Simulation summary

PBE predicts that ScSiZn (P-6m2) has a lattice parameter a of 4.176 Å and a c-axis length of 3.290 Å.
PBE+D3(BJ) gives the point defect Cl_{S} (site 3 of 3) in SSeSn (P3m1) (1-in-12 replacement) a lattice parameter a of 3.761 Å, a c-axis length of 17.83 Å, an average of the 3 shortest interatomic distances from the doping site of 2.783 Å and a ΔV/V (per-atom volumes) of 0.642 %.
PBEsol predicts that a 2D form of BiSbTe3 has a lattice parameter a of 4.287 Å, a length of lattice vector b of 7.440 Å and a vertical distance between the top and bottom atoms of 7.471 Å.
PBEsol gives lithium hydride (LiH) (R-3m) (at a (111) biaxial strain of -2.4%) a lattice parameter a of 2.747 Å and a c-axis length of 6.956 Å.
PBE+D3(BJ) predicts that the point defect Cl_{I} (site 2 of 2) in Br3I3Ru2 (Amm2) (1-in-12 replacement) has a lattice parameter a of 5.949 Å, a length of lattice vector b of 11.49 Å, a c-axis length of 6.643 Å, an average of the 2 shortest interatomic distances from the doping site of 2.373 Å and a ΔV/V (per-atom volumes) of -0.797 %.
PBE gives the point defect Ge_{Si} (next to 2 Co and 2 Ni) in CoNi2Si6 (Immm) (x_Ge = 16.7%) a lattice parameter a of 3.860 Å, a length of lattice vector b of 5.437 Å, a c-axis length of 11.59 Å, an average of the 4 shortest interatomic distances from the doping site of 2.396 Å and a ΔV/V (per-atom volumes) of 3.275 %.
r2SCAN predicts that Mg2Zn3O5 (Cm) has a lattice parameter a of 10.67 Å, a length of lattice vector b of 3.232 Å and a c-axis length of 7.891 Å.
r2SCAN predicts that a sheet of In2AsBi has a lattice parameter a of 4.532 Å and a vertical distance between the top and bottom atoms of 3.615 Å.
r2SCAN predicts that CdZnTe2 (R3m) has a lattice parameter a of 4.470 Å and a c-axis length of 22.08 Å.
PBE+D3(BJ) gives the point defect As_{Se} (site 5 of 6) in SSe3TaW (Pm) (x_As = 16.7%) a lattice parameter a of 5.772 Å, a length of lattice vector b of 3.252 Å, a c-axis length of 12.67 Å, an average of the 3 shortest interatomic distances from the doping site of 2.670 Å and a ΔV/V (per-atom volumes) of -0.951 %.
PBEsol predicts that Pb5S3SeTe (R3m) has a lattice parameter a of 4.277 Å and a c-axis length of 52.34 Å.
PBEsol predicts that Pt3PdSi4 (Pm) has a lattice parameter a of 5.557 Å, a length of lattice vector b of 3.587 Å and a c-axis length of 5.940 Å.
r2SCAN gives the point defect Ge_{Si} in Cu2LaSi2 (I4/mmm) (1-in-10 replacement) a lattice parameter a of 4.162 Å, a c-axis length of 9.890 Å, an average of the 5 shortest interatomic distances from the doping site of 2.502 Å and a ΔV/V (per-atom volumes) of 0.608 %.
PBE predicts that the point defect As_{Se} (next to 4 Mg) in MgSe2Zn (P3m1) (1-in-16 replacement) has a lattice parameter a of 4.128 Å, a c-axis length of 13.72 Å, an average of the 4 shortest interatomic distances from the doping site of 2.606 Å and a ΔV/V (per-atom volumes) of 0.250 %.
Experimentally, CsCl (Pm-3m) has a = 4.118 Å (CsCl type). PBE gives α-CsCl (Pm-3m) a lattice parameter a of 4.207 Å.
PBE+D3(BJ) gives Cd2ClP (P3m1) a lattice parameter a of 4.316 Å and a c-axis length of 6.850 Å.
PBEsol gives the point defect Ga_{Cu} in B2 CuY (1-in-16 replacement) a lattice parameter a of 3.433 Å, an average of the 8 shortest interatomic distances from the doping site of 3.014 Å and a ΔV/V (per-atom volumes) of 0.613 %.
In experiments on Al2O3 (R-3c), a = 4.76, c = 12.99 Å (corundum, room temperature or extrapolated to static limit) and the density is 3.98 g/cm³ (ceramic, sintered). PBE gives α-aluminum oxide (R-3c) a lattice parameter a of 4.800 Å, a c-axis length of 13.10 Å, a theoretical density of 3.888 g/cm^3, an average nearest-neighbor distance ⟨dNN⟩ of 1.872 Å and a shortest interatomic distance of 1.872 Å.
r2SCAN predicts that the point defect La_{Ca} (5-fold site) in AsCa2Mg4N3 (P1) (1-in-6 replacement) has a lattice parameter a of 3.837 Å, a length of lattice vector b of 6.504 Å, a c-axis length of 7.383 Å, an average of the 5 shortest interatomic distances from the doping site of 2.822 Å and a ΔV/V (per-atom volumes) of 5.080 %.
r2SCAN gives Al3GaO6 (Cm) a lattice parameter a of 11.95 Å, a length of lattice vector b of 2.947 Å and a c-axis length of 5.664 Å.
PBEsol gives N substituting for O (site 2 of 3) in In2Si2O7 (C2/m) (7.14% N) a lattice parameter a of 6.658 Å, a length of lattice vector b of 8.683 Å, a c-axis length of 4.764 Å, an average of the 2 shortest interatomic distances from the doping site of 1.675 Å and a ΔV/V (per-atom volumes) of 0.894 %.
PBEsol gives CuO2Zn (P3m1) a lattice parameter a of 3.183 Å and a c-axis length of 5.254 Å.
In the lab, TiCl3 (R-3) shows a = 6.12, c = 17.5 Å (α, BiI3 type) and a density of 2.66 g/cm³ (α, 293 K, pycnometry). r²SCAN+D3(BJ) predicts that alpha-titanium(III) chloride (remark: doubtful: the run may have ended in a false, metastable or unconverged electronic or spin state) has a lattice parameter a of 5.968 Å, a c-axis length of 17.45 Å and a theoretical density of 2.855 g/cm^3.
PBEsol predicts that InPd2Sb (Pmn2_1) has a lattice parameter a of 3.938 Å, a length of lattice vector b of 6.098 Å, a c-axis length of 6.328 Å, a theoretical density of 9.823 g/cm^3, an average nearest-neighbor distance ⟨dNN⟩ of 2.665 Å and a shortest interatomic distance of 2.635 Å.
PBEsol gives the point defect As_{Ge} in C2GeSi3 (P3m1) (1-in-4 replacement) a lattice parameter a of 3.297 Å, a c-axis length of 8.854 Å, an average of the 3 shortest interatomic distances from the doping site of 2.070 Å and a ΔV/V (per-atom volumes) of 0.728 %.
PBEsol predicts that HgMgO2 (P3m1) has a lattice parameter a of 3.373 Å, a c-axis length of 5.844 Å, a theoretical density of 7.407 g/cm^3, an average nearest-neighbor distance ⟨dNN⟩ of 2.029 Å and a shortest interatomic distance of 1.941 Å.
PBE+D3(BJ) gives the point defect P_{Se} (site 2 of 4) in SSeW (P3m1) (1-in-12 replacement) a lattice parameter a of 3.213 Å, a c-axis length of 24.66 Å, an average of the 3 shortest interatomic distances from the doping site of 2.417 Å and a ΔV/V (per-atom volumes) of -0.882 %.
PBEsol gives the point defect Cl_{O} (4-fold site) in yavapaiite-type BaGeO8P2 (1-in-24 replacement) a lattice parameter a of 8.086 Å, a length of lattice vector b of 5.126 Å, a c-axis length of 7.821 Å, a mean nearest-neighbor distance dNN of the dopant site of 2.620 Å and a ΔV/V (per-atom volumes) of 3.447 %.
PBE gives the point defect Ti_{Y} in sodium yttrium fluoride (NaYF4) (R-3m) (1-in-4 replacement) a lattice parameter a of 3.890 Å and an average of the 8 shortest interatomic distances from the doping site of 2.171 Å.
In experiments on HgLa (Pm-3m), a = 3.845 Å (CsCl type, 298 K). PBE gives CsCl-type HgLa a lattice parameter a of 3.925 Å.
Measurements on Ta2Si (I4/mcm) find a = 6.157 Å (tetragonal). PBE predicts that ditantalum silicide (Ta2Si) (I4/mcm) has a lattice parameter a of 6.192 Å and a c-axis length of 5.085 Å.
r²SCAN+D3(BJ) gives the point defect Cl_{S} (next to 2 Pt and 1 Sn) in PtS4Sn (C2/m) (1-in-24 replacement) a lattice parameter a of 12.85 Å, a length of lattice vector b of 3.609 Å, a c-axis length of 6.233 Å, an average of the 3 shortest interatomic distances from the doping site of 2.641 Å and a ΔV/V (per-atom volumes) of 0.026 %.